Computed values

Q: What does transition-state theory on HSE06-D3(BJ)//r2SCAN+rVV10 with a ωB97M-V cluster correction give for the reaction Ga-O-H* + SiH3(NiPr2) → Ga-O-SiH3* + HNiPr2 (next cycle's ligand exchange; following O-H* + GaMe3 → O-GaMe2* + CH4 and then O-GaMe2* + H2O → O-GaMe(OH)* + CH4 and then O-GaMe(OH)* + H2O → O-Ga(OH)2* + CH4; the grafted Ga is bonded to one O and one OH of the surface) on (101) surface of α-cristobalite SiO2 with 4.9 Q³ silanols per nm² (computational cell spanning 1.63 nm^2) (remark: r2SCAN+rVV10 missed its lab check on barriers; a barrierless path may exist; the reference surface relaxed to a lower form; the starting fragment isn't quite the equation's)?
A: The common logarithm of the barrier-crossing rate constant in s⁻¹, starting from an intermediate, T = 100 °C is 0.8, the common logarithm of the barrier-crossing rate constant in s⁻¹, starting from an intermediate, T = 200 °C is 3.1, the common logarithm of the barrier-crossing rate constant in s⁻¹, starting from an intermediate, T = 300 °C is 4.7 and the common logarithm of the barrier-crossing rate constant in s⁻¹, starting from an intermediate, T = 400 °C is 5.7.